First-principles data

compound & symmetry & system & functional & remark & ¹⁷⁷Hf A-tensor eigenvalue of smallest magnitude [MHz] & hafnium-177 hyperfine interaction tensor eigenvalue with the middle absolute value [MHz] & ¹⁷⁷Hf HFC principal value A$_{ii}$ (greatest in magnitude) [MHz] \\
\hline
monoclinic HfO2 & P21/c & Al on Hf's site, charge 0, spin 1/2, about C1 symmetry, nucleus: Hf with 7 O at 2.04 to 2.29 Å, 2.29 Å from the atom with the most spin & HSE06 hybrid DFT & a lower, rearranged state exists; the isotropic part lacks core polarization & -13.0 & -13.6 & -15.5 \\